DFT results

According to r2SCAN, Ta2Se3 [P21/m] has a magnetic moment of 0.00 μB/atom.
According to r2SCAN, Cu10Ge3 [C2/m, no. 12] has a magnetic moment of 0.00 μB/atom.
According to r2SCAN, MgZn3Te4 [P-43m, no. 215] has a magnetic moment of 0.00 μB/atom.
At the r2SCAN level, LaYO2 [C2/m, no. 12] (remark: the magnetic order is undecided) shows a magnetic moment of 0.11 μB/atom.
At the r2SCAN+U level, PtMoO4 [C2/c] shows a magnetic moment of 0.00 μB/atom.
At the r2SCAN level, Sm3NiAlO7 [P63, no. 173] (remark: 4f moments left out; the magnetic order is undecided) shows a magnetic moment of 0.17 μB/atom.
According to r2SCAN, HfTa2C2 [Immm, no. 71] has a magnetic moment of 0.00 μB/atom.
At the r2SCAN+U level, KFeGe2SiO8 [P-1, no. 2] shows a magnetic moment of 0.00 μB/atom.
At the r2SCAN+U+rVV10 level, CoAl2O4 [P4122] shows a magnetic moment of 0.00 μB/atom.
According to r2SCAN, VMo [Pm-3m, no. 221] has a magnetic moment of 0.00 μB/atom.
According to r2SCAN, Ti2NbTc3 [Cmmm] has a magnetic moment of 0.00 μB/atom.
According to r2SCAN+rVV10, CaLaAlGeTe2 [R-3m, no. 166] has a magnetic moment of 0.00 μB/atom.
According to r2SCAN+rVV10, Tl2BaCdBr2F4 [P4/nmm, no. 129] has a magnetic moment of 0.00 μB/atom.
At the r2SCANh level, Mg15NiSn16P32 [P-4] (remark: the magnetic order is undecided) shows a magnetic moment of 0.03 μB/atom.
According to r2SCAN+rVV10, SrMo3S4 [P-1, no. 2] has a magnetic moment of 0.00 μB/atom.
According to HSE06, KBiO3 [P-3c1, no. 165] has a magnetic moment of 0.00 μB/atom.
At the r2SCAN level, Ti2Cr2ZnSi7 [C2/c, no. 15] shows a magnetic moment of 0.00 μB/atom.
At the HSE06 level, Bi4Cu2O4Te3 [I4/mmm, no. 139] shows a magnetic moment of 0.00 μB/atom.
At the r2SCAN level, Lu4HfGe3O14 [R-3m, no. 166] shows a magnetic moment of 0.00 μB/atom.
At the r2SCAN+rVV10 level, MgRu2OsSi4 [P-1, no. 2] shows a magnetic moment of 0.00 μB/atom.
At the r2SCAN level, Pd4Pt4BiS [I4/mmm, no. 139] shows a magnetic moment of 0.00 μB/atom.
According to r2SCAN, LaW2O7 [I4/mmm] has a magnetic moment of 0.00 μB/atom.
At the r2SCAN level, Mn3As [Cmcm] shows a magnetic moment of 0.00 μB/atom.
At the PBEsol level, WNi12Sn2Te2 [I4mm, no. 107] shows a magnetic moment of 0.00 μB/atom.
According to r2SCAN+rVV10, MoSeS [P3m1, no. 156] has a magnetic moment of 0.00 μB/atom.
According to r2SCAN, LaY2O4 [R-3m, no. 166] (remark: the magnetic order is undecided) has a magnetic moment of 0.06 μB/atom.
At the r2SCANh level, Cs8Sn7PoI8O48 [P3] shows a magnetic moment of 0.00 μB/atom.
According to r2SCAN, Li5Y5Al4Si2P4N20 [I-4, no. 82] has a magnetic moment of 0.00 μB/atom.
At the r2SCAN level, K3CuSnSi3 [Pmn21, no. 31] shows a magnetic moment of 0.00 μB/atom.
According to r2SCAN, MnFe3As4 [Pm, no. 6] has a magnetic moment of 0.13 μB/atom.
At the HSEsol level, MgSiSb2 [I-42d, no. 122] shows a magnetic moment of 0.00 μB/atom.
At the LDA level, LaThNiN [Cmcm, no. 63] shows a magnetic moment of 0.00 μB/atom.